Q: What does hybrid DFT (HSE06) give for the point defect $\mathrm{H_{i}}$ in monoclinic HfO$_2$ in P2$_1$/c (charge 0, spin 1/2, about C1 symmetry, nucleus: Hf with 7 O at 2.05 to 2.26 Å and 1 H at 2.13 Å, 2.13 Å from the atom with the most spin) (remark: this charge is never the stable one; the isotropic part lacks core polarization)?
A: The isotropic ¹⁷⁷Hf hyperfine coupling a is 19.9 MHz and the axial ¹⁷⁷Hf hyperfine coupling b (A∥ = a + 2b) is 7.70 MHz.